ClCsCuI (space group Cmcm) / BEEF-vdW / effective mass of electrons: 0.32 m₀
Ba4TeO3 (space group Pm-3m) / DFT (r2SCAN) / effective mass of electrons: 0.45 m₀
AgBr₆Na₂Tl (space group R3) / GAM / effective mass of electrons: 0.40 m₀
SSe₄Sn₃Te (space group Cm) / vdW-DF3-opt2 (remark: doubtful: the gap is so narrow that the bands may be inverted) / effective mass of electrons: 0.25 m₀
CdInO₄Y (space group R3m) / DFT-PBEsol / effective mass of electrons: 0.20 m₀
Ga3AlBP5 (space group Imm2) / TASK / effective mass of electrons: 0.36 m₀
RbAlSi (space group P-6m2) / WC / effective mass of electrons: 0.27 m₀
Br₂I₄InK₂Sc (space group P1̄) / AM05 (remark: doubtful) / effective mass of electrons: 1.08 m₀
Ba₅S₆Sn (space group C2/m) / TASK (remark: doubtful) / effective mass of electrons: 0.46 m₀
KLi₂PS₄ (space group I4̄2m) / AK13 / effective mass of electrons: 1.01 m₀
CdHg₂MgSeTe₃ (space group Cm) / r2SCAN-L / effective mass of electrons: 0.05 m₀
CLiY (space group F4̄3m) / hybrid DFT (HSE06) / effective mass of electrons: 1.20 m₀
GaAsO₄ (gallium orthoarsenate) (space group Cmmm) / BLYP / effective mass of electrons: 0.23 m₀
HgMgS₄Zn₂ (space group P3m1) / AM05 / effective mass of electrons: 0.16 m₀
Br₆CsIn₂Rb (space group Cm) / optB86b-vdW / effective mass of electrons: 1.11 m₀
HfZrPtS6 (space group Cm) / optB88-vdW (remark: doubtful) / effective mass of electrons: 1.73 m₀